DFT results

NiAuAl in P4/nmm, (110) surface, spin-restricted
functional: r²SCAN+rVV10
surface energy: 1.5 J/m²

Sc$_{3}$ZrP$_{4}$ in Pm$\bar{3}$m, H interstitial defect
functional: r2SCAN
binding energy of one added H atom: -1.21 eV
volume that one added H atom takes up: 1.6 Å³
change of the cell's net moment with one H atom added: 0.00 μB

Cd$_{4}$B$_{6}$O$_{13}$ in I$\bar{4}$3m
functional: r2SCAN
formation energy: -2.2 eV per atom

PbBi$_{25}$MnThTe$_{7}$Se$_{11}$S$_{3}$ in P1
functional: r²SCAN+rVV10
formation energy: -0.4 eV per atom

Zn$_{5}$OS$_{4}$ in Cmc2$_{1}$, ion: Mn2+
functional: r²SCAN+U, scaled to measurement
energy of Mn²⁺'s emission from r2SCAN+U: 2.39 eV

Li$_{3}$TaTe$_{4}$ in P$\bar{4}$3m
functional: HSE06
computed least direct gap: 2.75 eV
computed band gap with spin-orbit coupling: 2.38 eV

Sb$_{3}$Te$_{4}$ in R$\bar{3}$m
functional: r²SCAN+D4
formation energy: -0.1 eV per atom

CoTi$_{2}$Ta$_{3}$O$_{12}$ in Cmmm
functional: r2SCAN
shear modulus: 96 GPa
Young's modulus: 250 GPa

Cs$_{2}$AgVS$_{4}$ in Fddd, (011) surface
functional: r2SCAN
surface energy: 0.1 J/m²

Sc$_{3}$MgAs$_{4}$ in Pm$\bar{3}$m, (100) surface, slab: large
functional: RPBE
adsorption energy of O by RPBE: -0.39 eV

Pt2Nb4N3 in P-3m1
functional: r2SCAN
formation energy: -0.9 eV per atom

Cd$_{5}$(SH)S$_{4}$Cl in Pmn2$_{1}$
functional: HSE06+D3
computed band gap: 2.2 eV